Crystal	Symmetry	Case	Method	Result
Ti2NbC2	C2/c	(131) surface	r²SCAN	vacuum work function 3.89 eV
TiMoN2	R-3m	-	r²SCAN	elastic shear modulus 154 GPa; Young's modulus E 399 GPa
AlTiB₂O₆	R-3	temperature: 300	r2SCAN+U	four-phonon scattering fraction for heat-carrying modes at 300 K from the Boltzmann transport equation with r2SCAN+U 2.9 %; MFP above which phonons contribute half of κL at 300 K from the Boltzmann transport equation with r²SCAN+U 40.6 nm
Gd2Y2O4TeF2	I4/mmm	gap: HSE06, wavelength: 193, period: 100, width: 30, height: 150	r2SCAN with the gap of HSE06, with independent particles	193 nm refractive index (RI) of the film 2.16; film extinction coefficient at 193 nm 1.15